C vacancy near the nitrided SiO2/4H-SiC interfaces on both polar faces, 3.8 Å into the 4H-SiC from interface 1, the Si face, (0001), of 4H-SiC against nitrided SiO2, at a site bonded to 4 Si by HSE06 (remark: one site in one model; this method missed its lab check) => trap energy E_T − E_V for the +2/+1 transition, with E_V of 4H-SiC 1.45 eV, depth of the +2/+1 charge transition level below the conduction band edge of 4H-SiC 1.69 eV, E_t − E_v (+2/+1), a-SiO2 3.96 eV, separation between the amorphous SiO2 conduction-band edge and the +2/+1 trap level, E_C − E_t 3.51 eV, trap energy E_T − E_V for the +1/0 transition, with E_V of 4H-SiC 1.58 eV, depth of the +1/0 charge transition level below the conduction band edge of 4H-SiC 1.55 eV